First-principles data

Q: What does TASK on r2SCAN+rVV10 geometries give for an orthorhombic (Pca2_1) ZrO₂(001) ferroelectric capacitor with W(110) electrodes at zero bias (8 cation planes thick, bcc W strained to fit the film, abrupt single-domain model, polarization counted from cubic fluorite) (remark: not checked against measurements)?
A: The out-of-plane internal field E_int in the film (positive if parallel to the polarization) is 2.1 MV/cm.

Task: estimate the LDA on r2SCAN+rVV10 geometries result for an orthorhombic (Pca2_1) ZrO₂(001) ferroelectric capacitor with Mo(110) electrodes at zero bias (8 cation planes thick, bcc Mo strained to fit the film, abrupt single-domain model, polarization counted from cubic fluorite, with 1/2 O removed for each outermost cation at its top interface, polarized toward the top interface) (remark: not checked against measurements).
Answer: out-of-plane internal field E_int in the film (positive if parallel to the polarization) -1.7 MV/cm

Task: estimate the RPBE on r2SCAN+rVV10 geometries result for the Ta(110)/w-Zn₀.₆₇Mg₀.₃₃O(0001)/Ta(110) capacitor in short circuit (8 cation planes thick, ordered alloy with zigzag chains of the rarer cation, bcc Ta strained to fit the film, single domain) (remark: not checked against measurements; an interface reacted; carriers spilled into the film in r2SCAN+rVV10, so barriers and fields reflect a pinned band edge, not the interface).
Answer: out-of-plane internal field E_int in the film (positive if parallel to the polarization) 0.4 MV/cm

Q: What does RPBE on r2SCAN+rVV10 geometries give for a short-circuited capacitor of tetragonal P4mm PbZr₀.₅Ti₀.₅O₃(001) with Rh-terminated RhAl(001) electrodes (16 cation planes thick, ending in (Zr,Ti)O2 below and PbO above, ordered alloy, CsCl-type RhAl strained to fit the film, abrupt single-domain model, polarized away from the top interface) (remark: not checked against measurements; the electrode is strained by up to 5.2%; a band edge is near the Fermi level in r2SCAN+rVV10, so carriers may spill into the film)?
A: The out-of-plane internal field E_int in the film (positive if parallel to the polarization) is -4.9 MV/cm.

Task: estimate the RPBE on r2SCAN+rVV10 geometries result for a hexagonal wurtzite GaN(0001) slab between the N-terminated (111) surfaces of two VN electrodes shorted together (8 cation planes thick, rock-salt VN strained to fit the film, abrupt single-domain model) (remark: not checked against measurements; an electrode reconstructed; sensitive to spin).
Answer: out-of-plane internal field E_int in the film (positive if parallel to the polarization) 1.4 MV/cm

Task: estimate the RPBE on r2SCAN+rVV10 geometries result for a short-circuited metal-ferroelectric-metal capacitor with (001)-oriented Pca21 ZrO₂ and RuAl(110) electrodes (8 cation planes thick, CsCl-type RuAl strained to fit the film, abrupt single-domain model, polarization counted from cubic fluorite) (remark: not checked against measurements).
Answer: out-of-plane internal field E_int in the film (positive if parallel to the polarization) 2.2 MV/cm

Task: estimate the PBEsol on r2SCAN+rVV10 geometries result for an orthorhombic (Pca2_1) Hf₀.₅Zr₀.₅O₂(001) ferroelectric capacitor with W(110) electrodes at zero bias (8 cation planes thick, ordered alloy, bcc W strained to fit the film, abrupt single-domain model, polarization counted from cubic fluorite, with Hf in place of all the outermost cations at its top interface, polarized away from the top interface) (remark: not checked against measurements).
Answer: out-of-plane internal field E_int in the film (positive if parallel to the polarization) 3.0 MV/cm

Task: estimate the r2SCAN+rVV10 result for a shorted capacitor of polar (Pca21) Hf0.5Zr0.5O2 (001) on Ti-ended TiN(111) and under Al(111) (8 cation planes thick, ordered alloy, rock-salt TiN and fcc Al strained to fit the film, abrupt single-domain model, polarization counted from cubic fluorite, polarized away from the top interface) (remark: not checked against measurements; the top electrode is strained by up to 6.9%; an electrode reconstructed; the film became distorted at an interface).
Answer: out-of-plane internal field E_int in the film (positive if parallel to the polarization) -5.3 MV/cm

Task: estimate the LDA on r2SCAN+rVV10 geometries result for an orthorhombic (Pca2_1) Hf₀.₅Zr₀.₅O₂(001) ferroelectric capacitor with Ti-terminated TiN(111) electrodes at zero bias (8 cation planes thick, ordered alloy, rock-salt TiN strained to fit the film, abrupt single-domain model, polarization counted from cubic fluorite, with 1/2 F added for each outermost cation at its top interface, polarized away from the top interface) (remark: not checked against measurements).
Answer: out-of-plane internal field E_int in the film (positive if parallel to the polarization) -1.4 MV/cm

Q: What does TASK on r2SCAN+rVV10 geometries give for a short-circuited asymmetric capacitor of tetragonal BaTiO₃ (001) (P4mm) on SrRuO₃(001) with SrO termination, topped by Ir(001) (17 cation planes thick, ending in TiO2, cubic perovskite SrRuO3 and fcc Ir strained to fit the film, abrupt single-domain model, polarized away from the top interface, reached by spontaneous reversal from the opposite polarity) (remark: not checked against measurements; sensitive to spin; a band edge is near the Fermi level in r2SCAN+rVV10, so carriers may spill into the film)?
A: The out-of-plane internal field E_int in the film (positive if parallel to the polarization) is -0.9 MV/cm.

Q: What does LDA on r2SCAN+rVV10 geometries give for a hexagonal wurtzite Zn₀.₆₇Mg₀.₃₃O(0001) slab between the C-terminated (111) surfaces of two TiC electrodes shorted together (8 cation planes thick, ordered alloy with zigzag chains of the rarer cation, rock-salt TiC strained to fit the film, single domain) (remark: not checked against measurements; the electrode is strained by up to 6.1%; an electrode reconstructed; an interface reacted; a band edge may be pinned at the Fermi level)?
A: The out-of-plane internal field E_int in the film (positive if parallel to the polarization) is -5.9 MV/cm.

Task: estimate the TASK on r2SCAN+rVV10 geometries result for a hexagonal wurtzite AlN(0001) slab between the Ti-terminated (111) surfaces of two TiN electrodes shorted together (8 cation planes thick, rock-salt TiN strained to fit the film, abrupt single-domain model, with 1/3 N added for each outermost cation at its top interface, polarized away from the top interface) (remark: not checked against measurements).
Answer: out-of-plane internal field E_int in the film (positive if parallel to the polarization) -2.5 MV/cm

Task: estimate the TASK on r2SCAN+rVV10 geometries result for (0001)-oriented wurtzite Al₀.₆₇Sc₀.₃₃N sandwiched between bottom Mo(110) and top Al(111) in short circuit (8 cation planes thick, ordered alloy with zigzag chains of the rarer cation, bcc Mo and fcc Al strained to fit the film, abrupt single-domain model, polarized toward the top interface) (remark: not checked against measurements).
Answer: out-of-plane internal field E_int in the film (positive if parallel to the polarization) 0.8 MV/cm

Q: What does PBEsol on r2SCAN+rVV10 geometries give for an orthorhombic (Pca2_1) Hf₀.₅Zr₀.₅O₂(001) ferroelectric capacitor with Ni(110) electrodes at zero bias (8 cation planes thick, ordered alloy, fcc Ni strained to fit the film, abrupt single-domain model, polarization counted from cubic fluorite) (remark: not checked against measurements)?
A: The out-of-plane internal field E_int in the film (positive if parallel to the polarization) is 5.0 MV/cm.

Q: What does r2SCAN+rVV10 give for a short-circuited LaNiO₃/PbZr₀.₅Ti₀.₅O₃/LaNiO₃ (001) capacitor with a tetragonal P4mm film and LaO-terminated electrodes (17 cation planes thick, ending in (Zr,Ti)O2, ordered alloy, cubic perovskite LaNiO3 strained to fit the film, abrupt single-domain model) (remark: not checked against measurements; the electrode is strained by up to 5.1%; sensitive to spin; carriers spilled into the film in r2SCAN+rVV10, so barriers and fields reflect a pinned band edge, not the interface)?
A: The out-of-plane internal field E_int in the film (positive if parallel to the polarization) is -5.7 MV/cm.

Task: estimate the RPBE on r2SCAN+rVV10 geometries result for an orthorhombic (Pca2_1) HfO₂(001) ferroelectric capacitor with Mo(110) electrodes at zero bias (8 cation planes thick, bcc Mo strained to fit the film, abrupt single-domain model, polarization counted from cubic fluorite, with 1 O added for each outermost cation at its top interface, polarized toward the top interface) (remark: not checked against measurements).
Answer: out-of-plane internal field E_int in the film (positive if parallel to the polarization) 0.2 MV/cm

Task: estimate the TASK on r2SCAN+rVV10 geometries result for a short-circuited capacitor of tetragonal P4mm PbZr₀.₅Ti₀.₅O₃(001) with Ir-terminated IrAl(001) electrodes (16 cation planes thick, ending in (Zr,Ti)O2 below and PbO above, ordered alloy, CsCl-type IrAl strained to fit the film, abrupt single-domain model, polarized away from the top interface) (remark: not checked against measurements; the electrode is strained by up to 5.7%; carriers spilled into the film in r2SCAN+rVV10, so barriers and fields reflect a pinned band edge, not the interface).
Answer: out-of-plane internal field E_int in the film (positive if parallel to the polarization) -5.3 MV/cm

Q: What does PBEsol on r2SCAN+rVV10 geometries give for a shorted capacitor of tetragonal (P4mm) KNbO3 (001) between Co-ended CoAl(001) electrodes (16 cation planes thick, ending in NbO2 below and KO above, CsCl-type CoAl strained to fit the film, abrupt single-domain model, polarized toward the top interface, reached by spontaneous reversal from the opposite polarity) (remark: not checked against measurements; sensitive to the k-mesh; carriers spilled into the film in r2SCAN+rVV10, so barriers and fields reflect a pinned band edge, not the interface)?
A: The out-of-plane internal field E_int in the film (positive if parallel to the polarization) is -1.6 MV/cm.

Task: estimate the RPBE on r2SCAN+rVV10 geometries result for a shorted capacitor of tetragonal (P4mm) BaTiO3 (001) between Ru(0001) electrodes (11 cation planes thick, ending in TiO2, hcp Ru strained to fit the film, abrupt single-domain model) (remark: not checked against measurements; carriers spilled into the film in r2SCAN+rVV10, so barriers and fields reflect a pinned band edge, not the interface).
Answer: out-of-plane internal field E_int in the film (positive if parallel to the polarization) -1.4 MV/cm

Q: What does TASK on r2SCAN+rVV10 geometries give for a short-circuited capacitor of tetragonal P4mm KNbO₃(001) with Ir-terminated IrAl(001) electrodes (16 cation planes thick, ending in NbO2 below and KO above, CsCl-type IrAl strained to fit the film, abrupt single-domain model, polarized toward the top interface) (remark: not checked against measurements; the electrode is strained by up to 6.1%; sensitive to the k-mesh; carriers spilled into the film in r2SCAN+rVV10, so barriers and fields reflect a pinned band edge, not the interface)?
A: The out-of-plane internal field E_int in the film (positive if parallel to the polarization) is -1.9 MV/cm.

Task: estimate the PBEsol on r2SCAN+rVV10 geometries result for a Pca2_1 Hf₀.₅Zr₀.₅O₂(111) ferroelectric capacitor with Ir(111) electrodes under short-circuit boundary conditions (10 cation planes thick, ordered alloy, fcc Ir strained to fit the film, abrupt single-domain model, polarization counted from cubic fluorite) (remark: not checked against measurements).
Answer: out-of-plane internal field E_int in the film (positive if parallel to the polarization) 0.5 MV/cm

Task: estimate the RPBE on r2SCAN+rVV10 geometries result for a short-circuited metal-ferroelectric-metal capacitor with (001)-oriented Pca21 Hf₀.₅Zr₀.₅O₂ and RuAl(110) electrodes (8 cation planes thick, ordered alloy, CsCl-type RuAl strained to fit the film, abrupt single-domain model, polarization counted from cubic fluorite, with 1 O added for each outermost cation at its top interface, polarized away from the top interface) (remark: not checked against measurements; an electrode reconstructed).
Answer: out-of-plane internal field E_int in the film (positive if parallel to the polarization) 0.5 MV/cm

Q: What does LDA on r2SCAN+rVV10 geometries give for a shorted capacitor of polar (Pca21) Hf0.5Zr0.5O2 (001) between Si-ended CoSi2(001) electrodes (12 cation planes thick, ordered alloy, fluorite-type CoSi2 strained to fit the film, abrupt single-domain model, polarization counted from cubic fluorite) (remark: not checked against measurements; the electrode is strained by up to 5.1%)?
A: The out-of-plane internal field E_int in the film (positive if parallel to the polarization) is 0.1 MV/cm.

Task: estimate the r2SCAN+rVV10 result for a shorted capacitor of tetragonal (P4mm) BaTiO3 (001) between VN(001) electrodes (16 cation planes thick, ending in TiO2 below and BaO above, rock-salt VN strained to fit the film, abrupt single-domain model, polarized away from the top interface) (remark: not checked against measurements; carriers spilled into the film in r2SCAN+rVV10, so barriers and fields reflect a pinned band edge, not the interface).
Answer: out-of-plane internal field E_int in the film (positive if parallel to the polarization) 1.1 MV/cm

Q: What does r2SCAN+rVV10 give for a shorted capacitor of polar (Pca21) Hf0.5Zr0.5O2 (001) between Ag(110) electrodes (8 cation planes thick, ordered alloy, fcc Ag strained to fit the film, abrupt single-domain model, polarization counted from cubic fluorite) (remark: not checked against measurements; the electrode is strained by up to 6.8%; an electrode reconstructed)?
A: The out-of-plane internal field E_int in the film (positive if parallel to the polarization) is -2.7 MV/cm.

Task: estimate the RPBE on r2SCAN+rVV10 geometries result for a short-circuited TiB₂(0001)/Ga₀.₆₇Sc₀.₃₃N(0001)/TiB₂(0001) capacitor with a wurtzite film and B-terminated electrodes (8 cation planes thick, ordered alloy with zigzag chains of the rarer cation, AlB2-type TiB2 strained to fit the film, single domain) (remark: not checked against measurements; the electrode is strained by up to 5.3%; an electrode reconstructed; an interface reacted).
Answer: out-of-plane internal field E_int in the film (positive if parallel to the polarization) 4.8 MV/cm

Task: estimate the r2SCAN+rVV10 result for a shorted capacitor with a tetragonal BaTiO₃ (001) ferroelectric layer (P4mm) on SrRuO₃(001) and under SrMoO₃(001), each electrode SrO-terminated at the film (17 cation planes thick, ending in TiO2, cubic perovskite SrRuO3 and cubic perovskite SrMoO3 strained to fit the film, abrupt single-domain model, polarized away from the top interface) (remark: not checked against measurements; sensitive to the k-mesh; sensitive to spin; a band edge is near the Fermi level in r2SCAN+rVV10, so carriers may spill into the film).
Answer: out-of-plane internal field E_int in the film (positive if parallel to the polarization) -0.6 MV/cm

Q: What does LDA on r2SCAN+rVV10 geometries give for a shorted capacitor of polar (Pca21) Hf0.5Zr0.5O2 (001) between O-ended RuO2(100) electrodes (8 cation planes thick, ordered alloy, rutile RuO2 strained to fit the film, abrupt single-domain model, polarization counted from cubic fluorite, with 1/2 O removed for each outermost cation at its top interface, polarized away from the top interface) (remark: not checked against measurements; sensitive to spin)?
A: The out-of-plane internal field E_int in the film (positive if parallel to the polarization) is -2.1 MV/cm.

Task: estimate the RPBE on r2SCAN+rVV10 geometries result for a shorted capacitor of monoclinic (P21/c) Hf0.5Zr0.5O2 (001) between Pt(110) electrodes (8 cation planes thick, ordered alloy, clamped to the polar phase's lattice, twofold axis a along the polar phase's long axis, fcc Pt strained to fit the film, abrupt single-domain model) (remark: not checked against measurements; the electrode is strained by up to 5.7%; an electrode reconstructed).
Answer: OOP electric field magnitude in the film 0.0 MV/cm

Q: What does self-consistent HSE06 on r2SCAN+rVV10 geometries give for an orthorhombic (Pca2_1) ZrO₂(001) ferroelectric capacitor with N-terminated WN(0001) electrodes at zero bias (8 cation planes thick, NiAs-type WN strained to fit the film, abrupt single-domain model, polarization counted from cubic fluorite) (remark: not checked against measurements; the electrode is strained by up to 6.8%; an electrode reconstructed; a hybrid is unreliable in the metal)?
A: The out-of-plane internal field E_int in the film (positive if parallel to the polarization) is 12.6 MV/cm.

Q: What does PBEsol on r2SCAN+rVV10 geometries give for a short-circuited Pt(110)/ZrO₂(100)/Pt(110) capacitor with a tetragonal (P42/nmc) film (8 cation planes thick, clamped to the polar phase's lattice, pseudocubic indices, fourfold axis in the plane along the polar phase's long axis, fcc Pt strained to fit the film, abrupt single-domain model) (remark: not checked against measurements; the electrode is strained by up to 5.3%; an electrode reconstructed)?
A: The OOP electric field magnitude in the film is 0.2 MV/cm.

Q: What does r2SCAN+rVV10 give for an orthorhombic (Pca2_1) Hf₀.₅Zr₀.₅O₂(001) ferroelectric capacitor with N-terminated ZrN(111) electrodes at zero bias (8 cation planes thick, ordered alloy, rock-salt ZrN strained to fit the film, abrupt single-domain model, polarization counted from cubic fluorite) (remark: not checked against measurements; the electrode is strained by up to 6.7%; an electrode reconstructed)?
A: The out-of-plane internal field E_int in the film (positive if parallel to the polarization) is 2.8 MV/cm.